Calculated properties

[HSE06] stannite Cu2HgGeTe4 (space group I-42m): calculated energy gap = 0.3 eV
[PBEsol] Zr6B2CS3 (space group C2/m), (100) surface, 22.5 Å thin film: calculated energy gap = 0.0 eV
[HSE06] Al2PAs (space group I-42d), (110) surface, 7.9 Å film: calculated energy gap = 1.9 eV
[LDA] Zn6La4MgCa (space group I4/mmm): calculated energy gap = 0.0 eV
[HSE06] Bi2VSbO8 (space group I-4): calculated energy gap = 3.7 eV
[r2SCAN] ZnRh4Hf2Sc (space group R-3m), (10-10) surface, 3.9 Å thin film: calculated energy gap = 0.0 eV
[HSE06] ScGeBiTe4 (space group R3m): calculated energy gap = 1.1 eV
[r2SCAN+SOC] La4ZnAl2 (space group R-3m), (10-11) surface, 13.4 Å film: calculated energy gap = 0.0 eV